According to LDA, BeZnS2 (Cm) has a calculated smallest direct gap of 2.997 eV. At the HSE06 level, Se substituting for Cl in a sheet of ZrBrCl (8.33% Se) (remark: doubtful: the step to a band edge, which was taken from another method's bands, may not hold here) shows a calculated maximum gap around the Fermi energy of 0.948 eV and a calculated energy gap between occupied and unoccupied states of 0.948 eV. At the rev-vdW-DF2 level, In2Sb4Te9 (Cm) shows a cell volume per atom of 32.3 Å^3/atom. According to LDA, V_As× (site 1 of 4) in Al3As2Sb (P1) (supercell of 24 atoms) has a calculated energy gap between occupied and unoccupied states of 0.000 eV. According to PET-OMAD-S (machine-learned potential), HfTi3N (Amm2) has an enthalpy of formation of -0.80 eV atom⁻¹. According to r2SCAN, the (100) Co2Pt surface (C2/m) (film thickness 11.6 Å) has a D(E) averaged from about 0.2 eV below to about 0.2 eV above EF of 0.824 states/eV per atom, a spin polarization P close to the Fermi level of -67.82 % and a maximum local spin moment of 2.197 μ_B. According to PBEsol, Ga4NP2As (P3m1) has a D(E) averaged from about 0.2 eV below to about 0.2 eV above EF of 0.068 states/eV per atom. According to PBEsol, V_Pd× in Ba2Pd6SnP (R-3m) (supercell of 30 atoms) (remark: doubtful: the average over energy may be far from the value at the Fermi level itself, and can even change the other way) has a D(E) averaged from about 0.4 eV below to about 0.4 eV above EF of 0.410 states/eV per atom. According to r2SCAN+D3(BJ), an isolated sheet of SbSeCl (P6_3mc) (layer number N = 1) has a cleaving energy of 0.26 J/m^2. At the PET-OMat-S (machine-learned potential) level, the (100) IrGe surface (Pnma) (film thickness 5.6 Å) shows a surface formation energy of 1.96 J/m^2. At the SevenNet-l3i5 (machine-learned potential) level, La4B2O2N3 (Cm) shows a Voigt–Reuss–Hill shear modulus of 49.03 GPa, a Hill-averaged Young's modulus of 131.2 GPa, a highest Γ-point phonon frequency of the simulation cell of 998.3 cm-1, an excess enthalpy over a mechanical mixture of C2/m La4B2N5 and C2/m La4B2O5 of -24.65 meV/atom, a polycrystalline Poisson's ratio ν (Hill average) of 0.338 and a polycrystalline longitudinal elastic wave velocity vl of 5.489 km/s. At the LDA level, the (010) Ga2Ge2O7 surface (P2_1/c) (film thickness 4.9 Å) shows an IP of 7.84 eV. According to r2SCAN, Nb substituting for Ge (6-fold site) in CaGe2O5 (Pbam) (1 in 8) has a total magnetization of the cell of 1 μ_B and a maximum local spin moment of 0.519 μ_B. At the BEEF-vdW level, Ti4AuAsN2 (P-6m2) shows a D(E) averaged from about 0.2 eV below to about 0.2 eV above EF of 0.487 states/eV per atom. At the WC level, ZrNi5Si (P4/mmm) shows a D(E) averaged from about 0.4 eV below to about 0.4 eV above EF of 0.343 states/eV per atom. At the PBEsol level, MnIr2Co (P4/mmm) shows a D(E) averaged from about 0.4 eV below to about 0.4 eV above EF of 1.079 states/eV per atom, a spin polarization P close to the Fermi level of 41.23 % and a maximum local spin moment of 2.408 μ_B. According to r2SCAN, the (001) Ir8Pd surface (I4/mmm) (film thickness 3.8 Å) has an average nearest-neighbor distance ⟨dNN⟩ of 2.583 Å, an extent of the slab's atomic coordinates along the surface normal of 2.381 Å and a smallest interatomic separation of 2.551 Å. At the r2SCAN+SOC level, Si_C in Ta3AlC2 MAX phase (1 out of 16) (remark: doubtful: it includes the strain energy of another functional's geometry) shows a substitutional energy of 4.31 eV. According to DD-r2SCANH, Y2SSeH2 (P-3m1) has a calculated maximum gap around the Fermi energy of 3.202 eV and a calculated energy gap between occupied and unoccupied states of 3.202 eV. According to PBEsol, Nb3Si5C8 (P3m1) has an enthalpy of formation of 0.06 eV atom⁻¹. According to PBEsol, La2C2O (C2/c) has an enthalpy of formation of -1.21 eV atom⁻¹. According to HSE06, the (100) surface of Ag2SiSe3 (Cmc21) (6.0 Å film) has an average nearest-neighbor distance ⟨dNN⟩ of 2.371 Å, an extent of the slab's atomic coordinates along the surface normal of 3.957 Å and a smallest interatomic separation of 2.239 Å. According to r2SCAN+SOC, Nb_Ta in Ta3Cu (Pm-3n) (1 out of 24) has a D(E) averaged from about 0.4 eV below to about 0.4 eV above EF of 1.089 states/eV per atom. According to SCAN+rVV10, Y4TaN5 (I4) has a D(E) averaged from about 0.4 eV below to about 0.4 eV above EF of 0.224 states/eV per atom.